First-principles data

Crystal, Space group, Theory, ε_2^inter(0.5 eV), ε_2^inter(0.75 eV), ε_2^inter(1 eV), ε_2^inter(1.25 eV), ε_2^inter(1.5 eV), ε_2^inter(2 eV)
Gd2AlGe2, C2/c, DFT (r2SCAN), 36, 32, 29, 25, 22, 18
hexagonal AgPd₅Y₃, No. 193, DFT (r2SCAN), 99, 47, 22, 13, 9.8, 8.7